Simulation summary

## aqueous-phase scission of the silicon–germanium bond in SiH$_2$(GeH$_3$)-GeH$_3$ (a molecular model for SiGe) by the OH⁻ ion, 3 further explicit waters, etchant at 1 mol/L, associative path
ωB97M-V/SMD//B3LYP-D4 results
remark: this method missed its lab check
electronic energy of the reactant complex relative to the isolated reactants: -22.1 kJ mol⁻¹
TS1 electronic energy relative to the free reactants (Si-O bond forms): -16.6 kJ mol⁻¹
electronic energy change from the separated reactants to the first intermediate (adduct): -40.2 kJ mol⁻¹
ΔE$_{el}$(separated reactants → IM2, bond broken and new group on the central atom): -52.3 kJ mol⁻¹
relative electronic energy of TS3 (H transfer, separated reactants set to zero): -25.1 kJ mol⁻¹
electronic energy of the post-reactive complex measured from the reactants at infinite separation: -107.5 kJ mol⁻¹

## β-Si3N4(0001) with 6.0 OH and 6.0 NH per nm², ordered monolayer of the silanetriol C11H26O3Si (O-H* + R-Si(OH)3 → O-Si(OH)2R* + H2O, R = undecyl), 2 molecules per nm², 1 per cell
rev-vdW-DF2 results
remark: not checked against measurements; the silanes aren't cross-linked
grafting energy per molecule from the vapour onto the ungrafted surface (favourable when negative): -1.45 eV
reaction energy per unit area relative to the uncoated surface and gas-phase molecules (negative = favorable): -2.9 eV/nm²

## α-cristobalite SiO$_2$(101) slab with single (Q3) silanols at a coverage of 4.9 nm⁻², Al atom (bonded to 3 N, and to O of the surface) of intact adsorbed Al(NMe2)3, coverage 0.61 per nm²
r2SCAN ΔSCF on r2SCAN+rVV10 geometries results
remark: its lab check passed, but had no case like this; its calibration, in a metal, may not carry over; at best metastable, as a reacted form is lower
E$_B$(Al 2p3/2) (adsorbate-free surface E$_{vac}$ = 0, calibrated to one experimental line): 79.18 eV

## 3C-silicon carbide, C vacancy defect (VC), 3C polytype, charge +1, spin 1/2, about Cs symmetry, nucleus: Si with 4 C at 1.88 to 1.89 Å, 3.03 Å from the atom with the most spin, mean of 4 alike
DD-PBE0 on HSE06 geometries results
remark: the isotropic part lacks core polarization
isotropic hyperfine interaction with the ²⁹Si nucleus: -10.4 MHz
anisotropic ²⁹Si hyperfine constant b (A∥ = a + 2b): -1.32 MHz

## In-Zn-O in the amorphous phase (In:Zn at. ratio 5:1), O atom (bonded to 3 In and 1 Zn; 2.37 Å from the defect) at interstitial H (charge +1; as a hydroxyl; nearest metals In at 2.4 Å, In at 2.5 Å, In at 2.6 Å, In at 2.8 Å and In at 3.3 Å)
LAK on r2SCAN geometries results
remark: such values missed their lab check; a learned potential made the glass
¹⁷O quadrupole coupling constant (C_Q): -2.60 MHz

## amorphous InGaZnO$_4$, O atom (bonded to 1 In and 3 Ga; 2.62 Å from the defect) at an O vacancy holding two H (charge +2; as one H on metal and a hydroxyl; the missing O was bonded to 2 In, 1 Ga and 1 Zn; nearest metals In at 2.0 Å, Zn at 2.1 Å, Ga at 2.3 Å, In at 2.8 Å and Zn at 3.2 Å)
HSE06 on r2SCAN geometries results
remark: such values missed their lab check; a learned potential made the glass
¹⁷O quadrupole coupling constant (C_Q): 2.66 MHz

## (2×1) Si(100) with one hydrogen atom chemisorbed on each atom of the surface dimers, etch step (*O)(*Si)(*SiH)SiF + HF(g) + H2O(g) → (*Si)(*SiH)SiF2···*OH + H2O(g) (HF adding across the Si-O back bond, with H2O as the proton's relay; O inserted in one of its back bonds), 1.18 nm² cell
transition-state theory on HSE06-D3(BJ)//r2SCAN+rVV10 with a ωB97M-V cluster correction results
remark: r2SCAN+rVV10 missed its lab check on barriers; the products lie above the transition state
log10 of the elementary-step rate constant in s⁻¹ from the adsorbed state at T = 25 °C: -1.6
log10 of the elementary-step rate constant in s⁻¹ from the adsorbed state at T = 250 °C: 3.8
log10 of the elementary-step rate constant in s⁻¹ from the adsorbed state at T = 600 °C: 6.6

## interstitial Cl in amorphous In-Ga-Zn-O with an In:Ga:Zn atomic ratio of 1:2:1, at a site where it rests at charge -1 as a chloride ion, with Cl bonded to Ga at 2.28 Å, In at 2.57 Å, Fermi level at the conduction band minimum, against ½Cl2
HSE06 (relaxed in HSE06) results
remark: a learned potential made the glass; not checked against measurements; one site in one model; includes a lasting rearrangement of the glass
E^f (q = -1): -1.81 eV

## gaseous AlBr2I, 10 Pa in 100 Pa of N2
unimolecular rate theory on CCSD(T)//PBE0-D3(BJ) results
remark: the same calculation in ωB97M-V missed its lab check on main-group rates
log10 of the upper-bound overall first-order rate of one-step unimolecular decomposition in s⁻¹ at 100 °C: -32.0
log10 of the upper-bound overall first-order rate of one-step unimolecular decomposition in s⁻¹ at 200 °C: -22.7
log10 of the upper-bound overall first-order rate of one-step unimolecular decomposition in s⁻¹ at 300 °C: -16.6
log10 of the upper-bound overall first-order rate of one-step unimolecular decomposition in s⁻¹ at 400 °C: -12.5

## H-terminated Si$_{0.5}$Ge$_{0.5}$(001)-(2×1), pseudomorphically strained to Si (−2.0%), reaction H* + H* → H2(g) (recombinative desorption) at neighbouring atoms of two dimers in one row (Si-H and Ge-H), 2.36 nm² cell
transition-state theory on rev-vdW-DF2//r2SCAN+rVV10 results
remark: r2SCAN+rVV10 missed its lab check on barriers; one random arrangement of the alloy
common logarithm of the reaction rate constant over the barrier (s⁻¹) at T = 400 °C: 1.8
common logarithm of the reaction rate constant over the barrier (s⁻¹) at T = 600 °C: 4.7
common logarithm of the reaction rate constant over the barrier (s⁻¹) at T = 800 °C: 6.5
common logarithm of the reaction rate constant over the barrier (s⁻¹) at T = 1000 °C: 7.8

## two-atom system of uncharged F and Ar in free space, lowest electronic state found, relative to the separate atoms
scalar-relativistic LDA results
remark: not checked against measurements
interaction potential at an internuclear distance of 0.8 Å: 79.91 eV
interaction potential at an internuclear distance of 0.9 Å: 46.66 eV
interaction potential at an internuclear distance of 1 Å: 28.05 eV
interaction potential at an internuclear distance of 1.1 Å: 17.44 eV
interaction potential at an internuclear distance of 1.2 Å: 11.17 eV
interaction potential at an internuclear distance of 1.3 Å: 7.201 eV

## Al$_3$Ni$_5$ [Cmmm], with the a axis shorter than b
PBEsol results
remark: not checked against measurements
specific Sharvin conductance, (001) plane: 0.662 ×10¹⁵ S/m²
specific Sharvin conductance, (100) plane: 0.657 ×10¹⁵ S/m²
specific Sharvin conductance, (010) plane: 0.469 ×10¹⁵ S/m²
specific Sharvin conductance, (110) plane: 0.585 ×10¹⁵ S/m²
specific Sharvin conductance, (101) plane: 0.648 ×10¹⁵ S/m²
specific Sharvin conductance, (011) plane: 0.634 ×10¹⁵ S/m²

## the reaction C2H6* → 2 CH3* on Al-terminated θ-CuAl2(001)
harmonic transition-state theory on RPBE//rev-vdW-DF2 results
base-10 logarithm of the forward reaction rate constant in s⁻¹ at 200 °C: -18.4
base-10 logarithm of the forward reaction rate constant in s⁻¹ at 300 °C: -13.0
base-10 logarithm of the forward reaction rate constant in s⁻¹ at 400 °C: -9.3
log10 of the backward rate constant in site⁻¹ s⁻¹ at 300 °C and unit coverages: -14.3
log₁₀ of the surface reaction probability per collision from the gas phase at 300 °C: -27.6

## silicon vacancy close to the Si(110)/SiO$_2$ interface, 6.7 Å into the Si from interface 1, at a site bonded to 4 Si
HISS results
remark: one site in one model; one charge is only metastable; a nearby site is lower; a lower state of another sort isn't counted; the same calculation in HSE06 missed its lab check
(+2/+1) charge transition level above the Si VBM: -0.14 eV

## Pca2_1 HfO$_2$ (110) slab in vacuum (10 cation layers), polar axis c, bare
r2SCAN+rVV10 results
remark: not checked against measurements
average bond length d$_{avg}$ of surface O coordinated to 2 metal atoms: 2.00 angstrom
average Bader charge of 2-fold coordinated surface O: -1.26 e
average bond length d$_{avg}$ of surface O coordinated to 3 metal atoms: 2.10 angstrom
average Bader charge of 3-fold coordinated surface O: -1.31 e

## zinc-blende InP [F-43m], interstitial H, charge -1, no free-carrier scattering
r2SCAN + T-matrix and Boltzmann transport results
remark: this method missed its lab check on dopants that give free carriers; the defect's scattering is probably a little low; rough, as an atom is too loosely held to be harmonic
κ$_{ph}$ (T = 300 K, n$_{def}$ = 1 × 10¹⁷ cm⁻³): 63.9 W/(m·K)
phonon thermal conductivity at 300 K and a defect density of 1 × 10¹⁸ cm⁻³: 61.0 W/(m·K)
300 K lattice thermal conductivity at a defect density of 1E19 cm-3: 46.5 W/(m·K)
lattice thermal conductivity (LTC) with 1 × 10^20 defects/cm^3 at T = 300 K: 19.3 W/(m·K)
phonon thermal conductivity at 300 K and a defect density of 1 × 10²¹ cm⁻³: 4.96 W/(m·K)